Computed values

According to PBE+D3(BJ), WSeTe (space group P3m1) (at 2 GPa) has a density of 10.15 g cm⁻³, a mean distance to the closest neighbouring atom of 2.604 Å and an average of the 6 shortest interatomic distances from the W site of 2.638 Å.